Q: What does AM05 give for cesium-I?
A: The calculated bandgap is 0.0 eV.
As measured, Cs (Im-3m) has a band gap of 0 eV (bcc, a metal, no gap).

Q: What does MACE-MPA-0 (machine-learned potential) give for Ga₂Sc₂YN₅ [R-3m]?
A: The elastic stiffness coefficient c44 is 77.03 GPa, the VRH Poisson's ratio is 0.303, the longitudinal wave velocity of the polycrystalline aggregate is 7.170 km s⁻¹, the aggregate shear-wave velocity V_S is 3.810 km s⁻¹ and the θ_D from elastic constants is 564.1 K.

Q: What does r²SCAN give for Pd₈Ge₃Si [Pmm2] (under an applied pressure of 4 GPa)?
A: The a-axis lattice constant is 4.332 Å, the lattice parameter b is 5.583 Å, the c lattice constant is 7.173 Å, the density is 10.51 g/cc, the mean distance to the closest neighbouring atom is 2.501 Å and the shortest Pd–X distance (X in the first shell) is 2.388 Å.

Task: estimate the r²SCAN result for Si₃C₅ [P-43m] (remark: without LO-TO splitting).
Answer: highest phonon wavenumber at q = 0 (without LO–TO splitting) 916 cm-1

Task: estimate the MS2 result for BiPd₂SrP [I4mm].
Answer: DOS near E_F (about ±0.2 eV) 0.425 states/eV per atom

Q: What does MACE-MPA-0 (machine-learned potential) give for TiZrBa₂O₆ [P4/mmm] (+2.4% [001] uniaxial strain, lateral dimensions fixed)?
A: The energy relative to the unstrained structure is 6.743 meV/atom and the axial stress under uniaxial loading (tensile positive) is 6.028 GPa.

Task: estimate the DFT-LDA result for MoWSeTe₂S [P3m1] (ε_biax = +1.5% in the (0001) plane).
Answer: average electron effective mass 0.82 m_e

Q: What does GGA-PBEsol give for ScGe₂TaO₆ [Amm2]?
A: The ΔH_f is -2.4 eV per atom.

Q: What does DFT-LDA give for Sn₄S₅Se₃ [R3m] (+1.6% biaxial strain parallel to (0001), zero out-of-plane strain)?
A: The average electron effective mass is 0.35 m_e.

Task: estimate the rev-vdW-DF2 result for MgGeO₂ [P4mm].
Answer: calculated bandgap 0.9 eV

Q: What does SevenNet-l3i5 (machine-learned potential) give for Ni₆CoMn [P4/mmm]?
A: The elastic stiffness coefficient c44 is 126.1 GPa.

Task: estimate the r²SCAN result for Ca2ScCoO5 [Ima2].
Answer: largest single-site spin moment (m_max) 2.890 Bohr magnetons